r2SCAN+rVV10 run on Cs2CuSbCl6 (Fm-3m) finished: net moment = 0.00 μB per atom
r2SCAN+rVV10 run on K2InCl3 (Cmmm) finished: energy of formation = -1.82 eV per atom
r2SCAN run on cubic lithium manganese iridium hydride (LiMnIrH₆) (F4̄3m) finished: energy of formation = -0.34 eV per atom
r2SCAN run on tetragonal intermetallic Mn₆FeIr₂Ga (I4₁md) finished: net moment = 0.17 μB per atom